First-principles data

Task: estimate the r2SCAN + T-matrix and Boltzmann transport result for La incorporated on the Al sublattice (La_{Al}) in B3 AlP (neutral, 1e20 defects/cm³) (remark: this method missed its lab check).
Answer: lattice thermal conductivity at 300 K (free paths limited by boundaries to 20 nm) 10.9 W/(m K), lattice thermal conductivity at 300 K (free paths limited by boundaries to 100 nm) 20.9 W/(m K) and lattice thermal conductivity at 300 K (free paths limited by boundaries to 1000 nm) 29.8 W/(m K)

Task: estimate the rev-vdW-DF2 result for the band of the antisymmetric Hf-N stretch of N bonded to two C and Hf (mixed with the rock of CH3 bonded to N; one mode per cell) at the reacting site after the step N-H* + Hf(NMe2)4 → N-Hf(NMe2)3* + HNMe2 on β-Si3N4(10-10) with 4.5 NH2 and 4.5 NH per nm² (1.3 nm² cell) (remark: such values missed their lab check in r2SCAN+rVV10; the product may have lower forms; less sure, as it couples to atoms that were held).
Answer: harmonic wavenumber 502 cm-1

Task: estimate the r2SCAN result for a Zn atom (bonded to 3 O; to 4 O without the defect; 1.70 Å from the defect) at an O vacancy holding one H (charge -1; as H on metal; the missing O was bonded to 1 In and 2 Zn; nearest metals Zn at 1.7 Å, In at 1.9 Å, Zn at 2.0 Å, Zn at 3.1 Å and Zn at 3.4 Å) in amorphous In-Zn mixed oxide with a molar In-to-Zn ratio of 1:1 (remark: not checked against measurements; a learned potential made the glass; it may ionize in a larger cell; metals trap two of the electrons, and in HSE06 such forms are almost never as stable as charge +1; without the cell's charged background, about 0.2 eV higher per unit of positive charge; with the core hole its sign may differ).
Answer: initial-state Zn 1s binding-energy shift (relative to its element's mean in the defect-free film) 0.35 eV and initial-state Zn 1s binding-energy shift (relative to the same atom without the defect) 0.65 eV

Task: estimate the LAK on r2SCAN geometries result for an O atom (bonded to 3 In and 1 Zn; 2.92 Å from the defect) at an O vacancy holding one H (charge +1; as H on metal; the missing O was bonded to 3 In and 1 Zn; nearest metals Zn at 2.0 Å, In at 2.3 Å, In at 2.4 Å, In at 2.8 Å and In at 2.8 Å) in a-In–Ga–Zn–O with cation ratio In:Ga:Zn = 5:1:6 (remark: such values missed their lab check; a learned potential made the glass).
Answer: quadrupole coupling C_Q of ¹⁷O -2.19 MHz

Q: What does binary-encounter-Bethe (BEB) theory on G0W0 levels//ωB97X-D3(BJ) give for gaseous SiF(OEt) (name: ethoxofluorosilicon) (remark: not checked against measurements)?
A: The total electron-impact ionization cross section at 100 eV is 11.2 Å², the total electron-impact ionization cross section at 200 eV is 9.18 Å², the total electron-impact ionization cross section at 500 eV is 5.55 Å² and the total electron-impact ionization cross section at 1000 eV is 3.40 Å².

Q: What does HSE06 give for the Ga_Al centre near the interface of Al₂O₃-capped GaN(0001) (1.1 Å into the amorphous Al2O3 from interface 2, the N face, (000-1), of GaN against Al2O3, at a site bonded to 1 N + 4 O) (remark: one site in one model)?
A: The net spin moment (charge state +1) is 1 μB, the length of the Ga atom's shortest bond, to O (charge state +1) is 1.843 Å, the intrinsic atomic orbital (IAO) charge of the Ga atom (charge state +1) is 1.16 e and the largest Hirshfeld spin of one atom, on N (charge state +1) is 0.71 μB.

Task: estimate the r2SCAN result for Ti-for-Al substitution at the CSL interface of RuAl(110) and 3C-SiC(111) (Si-terminated) (one solute atom per 1.64 nm², matched at 13:20 surface cells, rotated by 16.1°, SiC strained by 0.8% and -1.3%) (remark: this method missed its lab check; an idealized interface, with no sites tried inside the SiC; the host has moments that may be an artifact).
Answer: Rice-Wang change in the work of separation per solute atom (negative if embrittling) (solute on the RuAl fracture surface) -0.01 eV and change in the work of separation per area (solute on the RuAl fracture surface) 0.00 J/m²

Q: What does rev-vdW-DF2 give for MoF₆* on N(CH₃)₂-precovered Si-terminated t-MoSi₂(112) (3.2 N(CH₃)₂ per nm²) (1.24 nm² cell) (remark: this method missed its lab check on clean surfaces; a ligand has nearly left the adsorbed molecule)?
A: The change in adsorption energy from the clean surface (positive if weaker) is -0.05 eV.

Q: What does optB86b-vdW give for a bilayer of H-WSTe (S-W-Te from the bottom) on H-WSTe (Te-W-S from the bottom) in AbA BaB stacking (sites lettered from the bottom, anions in capitals) (remark: not checked against measurements)?
A: The valence band maximum relative to the vacuum above is -3.841 eV and the conduction band minimum relative to the vacuum above is -3.294 eV.

Q: What does rev-vdW-DF2 give for gaseous Os(C14H20Si2) (C14H20Si2 has SMILES C[Si](C)(c1ccc[cH-]1)[Si](C)(C)[c-]1cccc1) (from the crystal with space group P21/c, 4 formula units per primitive cell)?
A: The dipole moment is 0.05 D and the mean Os-C bond length is 2.197 Å.

Q: What does PBEsol give for the band of the bend of OH bonded to Ga and In (mixed with the bend of OH bonded to two Zn; the lower in wavenumber of 2 such; one mode per cell) at the reacting site before the step O-H* + HfCl4 → O-HfCl3* + HCl on amorphous InGaZnO₄ with a surface OH density of 6.9 nm⁻² (1.2 nm² cell) (remark: not checked against measurements; one small patch, and a learned potential made the glass)?
A: The infrared intensity (per cell, field normal to the surface) is 0.8 km/mol.

Task: estimate the r2SCAN-D4//ωB97X-D3(BJ) result for the gas-phase ion-pair formation e⁻ + Sn(tBu)(NMe2) → Sn(tBu)⁻ + NMe2⁺ (rearranged) + e⁻ (remark: not checked against measurements).
Answer: thermochemical threshold energy at 0 K 7.26 eV

Task: estimate the ωB97M-V//r2SCAN+rVV10 result for HNMe2 adsorbed on Ge(100)-(2×1), with one SH and one H on each dimer, and every SH on the same side of the row (coverage 0.78 per nm², reacted: C2H8N (with H from the surface, unbound)) (remark: not checked against measurements; other products may be lower).
Answer: reactive adsorption energy from the gas (negative if exothermic) -0.68 eV

Task: estimate the PBEsol on r2SCAN geometries result for Zn incorporated on the Ti sublattice (Zn_{Ti}) in hexagonal AlNTi₂ in P6₃/mmc, no. 194 (remark: not checked against measurements).
Answer: solution energy (against bulk Zn and bulk Ti) 3.02 eV

Task: estimate the HSE06 result for an O atom (bonded to 3 Hf at 2.13 to 2.23 Å; 2.4 Å from the defect's centre; 2.5 Å into the amorphous HfO2 from the interface) at an O vacancy (charge 0; 0.4 Å into the amorphous HfO2 from the interface) in a stack of a-HfO₂-coated a-In₃GaZn₂O₈ (remark: one small model of the interface).
Answer: intrinsic-atomic-orbital (IAO) charge of O (ground state) -0.83 e

Q: What does RPBE//r2SCAN+rVV10 give for the reaction SiCl4(g) → SiCl3* + Cl* (dissociative adsorption) at two neighbouring top atoms (bare Si and bare Si) on otherwise H-covered 4H-SiC(0001) (0.98 nm² cell) (remark: not checked against measurements; its electronic state is in doubt)?
A: The reaction energy (from the separated reactants to the product) is -1.46 eV.

Q: What does LAK ΔSCF on r2SCAN geometries give for a hydroxyl's O at interstitial H (charge -1; with two electrons trapped on metals) in a-In–Ga–Zn–O with cation ratio In:Ga:Zn = 2:1:1 (remark: a learned potential made the glass; most sites may ionize in a larger cell; some sites aren't minima in HSE06; most sites include a lasting rearrangement of the glass; most sites are probably less stable than at charge +1)?
A: The scatter (1σ) of the core-level O 1s binding-energy shift (over 33 sites) is 0.58 eV.

Task: estimate the harmonic transition-state theory on RPBE//rev-vdW-DF2 result for the reaction Si₂Cl₆* → 2 SiCl₃* on Si-terminated TaSi₂(10-12) precovered with 2.6 N(CH₃)₂ per nm² (1.53 nm² cell) (remark: a lower path, on which other bonds change too, may exist; only an estimate, as no saddle converged; may be too fast, as any rise to the separated fragments isn't counted).
Answer: log10 of the reaction probability per collision from the gas (300 °C, if the layer doesn't block it) -24.0

Task: estimate the r2SCAN result for dissolved Rh in HfB2 in P6/mmm (rich limits set by the pure elements or spontaneous vacancies, ignoring other compounds) (remark: not checked against measurements; may not be converged with the cell's size; this route is in doubt).
Answer: equilibrium activation energy of diffusion as an interstitial, from its most stable site (Hf-rich) 8.44 eV and equilibrium activation energy of diffusion as an interstitial, from its most stable site (B-rich) 9.53 eV

Task: estimate the PBEsol on HSE06 geometries result for Cl incorporated on the O sublattice (Cl_{O}) in cubic O₃Y₂ (charge 0, spin 1/2, about C1 symmetry, nucleus: Y with 6 O at 2.27 to 2.34 Å, 3.62 Å from the atom with the most spin) (remark: hardly checked against measurements for such a metal; the orbital term is left out, and may be large; the isotropic part lacks core polarization).
Answer: isotropic ⁸⁹Y hyperfine coupling a -28.2 MHz and axial ⁸⁹Y hyperfine coupling b (A∥ = a + 2b) -1.32 MHz

Q: What does r2SCAN+rVV10 give for rearranged bare C54-TiSi₂(001) carrying 11.5 adsorbed I per nm² (1.57 nm² cell) (remark: a rebuilt layer, which a real surface needn't reach; from a provisional projection)?
A: The mean ICOHP of the intact back bonds to Si, Ti before the modification (surface Ti bonded to 2 I of the added atoms) is -1.95 eV and the mean ICOHP of the intact back bonds to Si, Ti after the modification (surface Ti bonded to 2 I of the added atoms) is -1.73 eV.

Task: estimate the optB88-vdW on rev-vdW-DF2 geometries result for an ordered monolayer of the phosphonic acid C18H39O3P (R-PO(OH)2 → RPO3* + H2, R = octadecyl) on pristine (111) facet of Ag (3.47 molecules per nm², 1 per cell) (remark: not checked against measurements).
Answer: reaction energy per molecule (from the uncoated surface and the gas, negative if favourable) -2.10 eV

Task: estimate the rev-vdW-DF2 result for the band of the antisymmetric C-H stretch of CH3 bonded to Si (6 modes per cell) at the reacting site before the step O-H* + HfCl4 → O-HfCl3* + HCl on α-cristobalite SiO2(101) with 2.4 OSiMe3 and 2.4 OH per nm² (1.6 nm² cell) (remark: one of several forms of this termination).
Answer: mean length of the stretching bonds 1.102 Å

Q: What does PBEsol give for an anatase-based superlattice with TiO₂ and GeO₂ layers parallel to the (100) plane (2 and 2 cation planes in turn, stress-free, space group Pmna, the ideal anatase cell's axes) (remark: the same calculation in r2SCAN+rVV10 missed its lab check)?
A: The soft-mode frequency along a is 283 cm-1, the soft-mode frequency along b is 269 cm-1, the soft-mode frequency along c is 303 cm-1, the soft-mode share of the ionic permittivity along a is 0.55, the soft-mode share of the ionic permittivity along b is 0.52 and the soft-mode share of the ionic permittivity along c is 0.24.

Q: What does r2SCAN+rVV10 give for a heterobilayer of SnSSe atop HfSe₂ obtained from AbC CaB stacking by shifting the upper layer 5/6 of the cell's long diagonal, S-Sn-Se from the bottom (sites lettered from the bottom, anions in capitals, strained to a common lattice, AbC AbC is at 1/3) (remark: not checked against measurements)?
A: The energy relative to AbC AbC stacking is 56.75 meV per unit cell, the interlayer spacing between the facing atomic planes is 3.484 Å and the electrostatic potential step (vacuum above minus below) is 325.2 mV.

Task: estimate the RPBE//r2SCAN+rVV10 result for the reaction Cl* + SiH3* → SiH3Cl (ligand's removal by a reducing agent's fragment; following SiH3Cl → SiH3* + Cl*; the grafted Si is bonded to one Al of the surface) on uncovered Al(111) surface (1.10 nm² cell) (remark: not checked against measurements; its electronic state is in doubt).
Answer: reverse barrier (from the adsorbed products) 0.87 eV

Q: What does HSE06 ΔSCF on r2SCAN geometries give for an O atom (neighbours In at 2.09 Å (which has 6 O), In at 2.12 Å (6 O), In at 2.16 Å (6 O), In at 2.26 Å (6 O)) in amorphous In₂O₃ (a-In₂O₃) (defect-free, quenched sample 6) (remark: not checked against measurements; a learned potential made the glass)?
A: The core-level O 1s binding-energy shift (relative to its element's mean in the defect-free film) is -0.10 eV.

Task: estimate the LDA result for monoclinic (P21/c) ZrO2 with Ho on 6.25% of the cation sites and compensating vacancies on 1.56% of the O sites (stress-free, one quasi-random Zr30Ho2O63 cell) (remark: not checked against measurements).
Answer: energy relative to the polar Pca21 phase -29.9 meV per formula unit

Task: estimate the r2SCAN result for a Na interstitial defect (Naᵢ) in trigonal NTa₂ in P-31m, no. 162.
Answer: Bader charge of Na 0.65 e, magnetic moment of Na 0 μB, relaxation volume 12.6 Å³, shortest Na-Ta distance 2.31 Å and shortest Na-N distance 2.38 Å

Q: What does RPBE//rev-vdW-DF2 give for O₂ adsorbed at Ru(0001) with 1.9 nm⁻² of pre-adsorbed Me-amd (1.59 nm² cell, Me-amd: N,N'-dimethylacetamidinate) (remark: the same calculation in rev-vdW-DF2 missed its lab check on clean surfaces; an adsorbed state may be short-lived; only a state on top of the layer, and a chemisorbed one may have been missed)?
A: The adsorption energy (negative if bound) is -0.17 eV.

Q: What does PBEsol ΔSCF on r2SCAN+rVV10 geometries give for a C atom (in C2H5Zn; bonded to 2 H, C and Zn) of the adsorbed product of the step N-H* + ZnEt2 → N-ZnEt* + C2H6 on AlN(10-10) slab with each top Al terminated by a single NH₂ and each top N by a single H (coverage 1.08 per nm²) (remark: its lab check passed, but had no case like this; the product may have lower forms)?
A: The core-level C 1s binding energy (from the vacuum level of the adsorbate-free surface, calibrated to one measured line) is 288.12 eV.

Q: What does ωB97M-V/SMD//B3LYP-D4 give for the third transition state in the aqueous cleavage of the Si-O bond of Si(OSiH3)F2-OSiH3 (a cluster model of SiO2) by water (1 further explicit water, in pure water, associative path; at this point: Si-O breaks)?
A: The Si-O Wiberg bond order (bond to the leaving group) is 0.21, the intrinsic atomic orbital charge on the central Si is 2.01 e and the intrinsic atomic orbital charge on the leaving O is -0.87 e.